second intermediate in the aqueous cleavage of the Ta-N bond of TaO(OH)2-NHTaO(OH)2 (a cluster model of the oxidised surface of a nitride of Ta) by H3PO4, 3 further explicit waters, etchant at 1 mol/L, a path on which the metal first binds the new group; at this point: with the bond whole and a new group other than water on the metal | B3LYP-D4/C-PCM | Ta–N_LG distance (LG: leaving group): 2.266 angstrom
wurtzite GaN with Gd on 33.3% of the cation sites, (0001) film at +1% biaxial strain, one quasi-random Ga32Gd16N48 cell, uniform polarization reversal through the layered hexagonal structure | r²SCAN+rVV10 (remark: not checked against measurements) | transition-state energy for polarization switching, relative to the initial polar state: 316.4 meV per formula unit | energy difference between the reversed and initial states at fixed dopant positions: 0.3 meV per formula unit
an extra Co atom in amorphous MgSiO3, charge +2, Fermi level at mid-gap, mean over cells' lowest sites | HSE06 on r²SCAN geometries (remark: not checked against measurements; a learned potential made the glass; the glass settled further in some cells) | formation energy with μ_Co set to the energy of an isolated Co atom: -3.19 eV
bare Cu(111), C atom (bonded to H, 2 C and Sc; one of 10 alike) of intact adsorbed ScCp3, coverage 1.14 per nm² | r²SCAN ΔSCF on r²SCAN+rVV10 geometries (remark: its lab check passed, but had no case like this; partly dissociated, with a bond stretched by over 18%; a charge-transfer final state, so the main line may lie higher) | C 1s BE (vs. E_F, one-point calibration to experiment): 284.84 eV
amorphous InGaZnO4 surface carrying 6.9 × 10¹⁴ OH/cm², band of the bend of NH bonded to C and Si (the lower in wavenumber of 2 such; one mode per cell) at the reacting site before the step O-SiH2(NHtBu)* + H2O → O-SiH2(OH)* + tBuNH2 (earlier: SiH2(NHtBu)2 binds at O-H and loses NHtBu as tBuNH2), 1.2 nm² cell | r²SCAN+rVV10 (remark: one small patch, and a learned potential made the glass) | assigned motion's contribution to the vibrational band: 65 %
cubic Y2O3, point defect Bi_Y, on the Y site with 6 O neighbours at a mean 2.28 Å, net spin 0 μB at charge +2 and 1 μB at charge +1 | r²SCAN + one-dimensional multiphonon theory with HSE06 coupling (remark: one charge is never the lowest (negative U); the host also self-traps holes; such values missed their lab check badly, and real capture can be far faster) | direct multiphonon-emission cross section for valence-band hole capture at 300 K, q = +1: 5.2e-20 cm²
clean (001)-oriented monoclinic HfO2 surface, surface Hf atom (bonded to 5 O, and to P of the adsorbate; 0.9 Å below the adsorbate-free surface's top heavy atom) beside intact adsorbed PH3, coverage 0.95 per nm² | PBEsol ΔSCF on r²SCAN+rVV10 geometries (remark: its lab check passed, but had no case like this; the surface is metastable, as it has a lower form; less sure for a transition metal in a compound) | Hf 4f7/2 CLS relative to the substrate component: -0.03 eV
ZrN (space group Fm-3m), free-standing 3.04 nm thick (111) film, 23 atomic layers, both faces Zr-terminated, in a competing nonmagnetic state | RPBE on rescaled r²SCAN geometries (remark: functionals differ widely on its moments) | energy per 23-atom cell relative to the spin state with moments of up to 0.3 μB summing to 0 μB: 0.048 eV
In-Ga-Zn oxide (amorphous, 1:2:1 metal atomic ratio), O atom (bonded to 2 Ga and 1 Zn at 1.83 to 1.90 Å), defect-free, quenched sample 7 | LAK on r²SCAN geometries (remark: such values missed their lab check; a learned potential made the glass) | ¹⁷O quadrupole coupling constant (C_Q): 5.52 MHz
Al4Sb3As (space group P-43m), Pd on Al's site, an ordered alloy | r²SCAN+rVV10 with HSE06 band edges (remark: unreliable, as a larger cell changes the relaxation energy greatly) | relaxation energy for hole capture in charge state -1: 0.13 eV | average phonon energy ⟨ħω⟩ for hole trapping at a defect of charge -1: 23 meV
diffusion of the pair of substitutional S and a vacancy on Si sites along the coincidence interface of C54 TiSi2(001) with bcc Ta(110), matched at 6:15 surface cells, rotated by 10.7°, Ta strained by 1.6% and 0.2%, with a the shortest axis and c the longest | RPBE (remark: the same calculation in r2SCAN missed its lab check; an idealized interface) | energy of the defect at the boundary minus that of the same defect in bulk TiSi2: -1.95 eV
amorphous Ga-Zn oxide (Ga:Zn = 1:1), O atom (bonded to 1 Ga and 3 Zn; 3.09 Å from the defect) at an O vacancy holding one H (charge +1; as H on metal; the missing O was bonded to 2 Ga and 1 Zn; nearest metals Ga at 1.8 Å, Ga at 1.9 Å, Zn at 2.6 Å, Zn at 2.9 Å and Ga at 3.3 Å) | LAK on r²SCAN geometries (remark: such values missed their lab check; a learned potential made the glass) | ¹⁷O quadrupole coupling constant (C_Q): 2.03 MHz